Calculated properties

When the decomposition of chemisorbed or physisorbed CH3N(CH2)CH2CH2N(CH3)CH3 to surface-bound CH3N(CH2)CH2CHN(CH3)CH3 and H on Co/Si-terminated CoSi(100) is calculated with RPBE//rev-vdW-DF2 (remark: not checked against measurements), the reaction energy (each species adsorbed separately) is 0.34 eV.
When the reaction of adsorbed H2 with adsorbed Cl to give adsorbed HCl and adsorbed H on the (110) surface of NiAl terminated by both Al and Ni is calculated with optB88-vdW//rev-vdW-DF2 (remark: not checked against measurements), the reaction energy (each species adsorbed separately) is 0.62 eV.
We ran RPBE//rev-vdW-DF2 on cyclo[CH2CH2CHCHCH]* → CpH* + H* on Ru(10-11) (remark: not checked against measurements) and found that its reaction energy (each species adsorbed separately) is -0.34 eV.
We ran optB88-vdW//r2SCAN+rVV10 on the reaction [C2H5S]* + Hf(NMe2)4 → NMe2* + [C2H5S]Hf(NMe2)3 (Hf(NMe2)4 = tetrakis(dimethylamido)hafnium) at a full inhibitor layer of ethanethiol (bound by EtSH + OH* → C2H5S* + H2O; 3.3 per nm²) on amorphous HfO2 with 6.7 OH per nm² (1.19 nm² cell) (remark: not checked against measurements; one patch of a glass that a learned potential made) and found that its reaction energy (from the separated reactants to the separated products) is 0.19 eV.
When the reaction Ti(CH3)2Cp2* → Ti(CH3)2(Cp)* + (Cp)* on Si-terminated C54-TiSi2(111) is calculated with r2SCAN+rVV10//rev-vdW-DF2 (remark: this method puts whole depositions too far uphill; the surface itself rearranges), the reaction energy (each species adsorbed separately) is 0.04 eV.
When the reaction Mo(NMe2)4 → C8H23MoN4* + H* (by C-H scission; Mo(NMe2)4 = tetrakis(dimethylamido)molybdenum) at a full inhibitor layer of acetic acid (bound by AcOH → C2H3O* + O* + ½ H2; 3.9 per nm²) on clean molybdenum (110) surface (1.54 nm² cell) is calculated with rev-vdW-DF2//r2SCAN+rVV10 (remark: not checked against measurements; a product has no bond to the surface, and might desorb), the reaction energy (from the separated reactants to the adsorbed products) is -0.41 eV.
We ran optB88-vdW//r2SCAN+rVV10 on the reaction O-H* + Hf(OiPr)4 → O-Hf(OiPr)3* + iPrOH (Hf(OiPr)4 = tetraisopropoxohafnium) on non-crystalline TiO2 with 4.1 surface OH groups per square nanometer (1.46 nm² cell) (remark: not checked against measurements; includes a surface proton's move; one patch of a glass that a learned potential made; the path is probably at a poor site) and found that its reaction energy (from the separated reactants to the adsorbed products) is -2.46 eV, its reaction energy (from the separated reactants to the separated products) is -1.40 eV, its reaction energy (from the separated reactants to the separated products, with the surface annealed) is -1.94 eV and its desorption energy of the gaseous product is 1.06 eV.
When the SiClCH2CHCH2* → SiCH2CHCH2* + Cl* step on the Si-terminated RhSi(011) slab (MnP prototype, axes b < a < c) is calculated with r2SCAN+rVV10//rev-vdW-DF2 (remark: not checked against measurements), the reaction energy (each species adsorbed separately) is -0.03 eV.
When the surface reaction CH2CHCH_ads → CHCHCH_ads + H_ads on single-crystal Co(0001) is calculated with RPBE//rev-vdW-DF2 (remark: not checked against measurements), the reaction energy (each species adsorbed separately) is 0.01 eV.
When the reaction Me-amd* → CH3NC(CH3)NCH2* + H* on Al/Rh-terminated RhAl(110) (Me-amd: N,N'-dimethylacetamidinate) is calculated with RPBE//rev-vdW-DF2 (remark: not checked against measurements), the reaction energy (each species adsorbed separately) is 0.13 eV.
We ran optB88-vdW//rev-vdW-DF2 on the reaction Al(iPr-amd)Cl* → Al(iPr-amd)* + Cl* on Al/Co-terminated CoAl(110) (iPr-amd: N,N'-diisopropylacetamidinate) (remark: this method puts whole depositions too far uphill; the program warned about an electronic state) and found that its reaction energy (each species adsorbed separately) is -0.06 eV.
We ran r2SCAN+rVV10//rev-vdW-DF2 on the surface reaction CHCHCHCHC(CH)O_ads → CHCHCHCHC(C)O_ads + H_ads on single-crystal Ir(211) (remark: not checked against measurements) and found that its reaction energy (each species adsorbed separately) is -0.16 eV.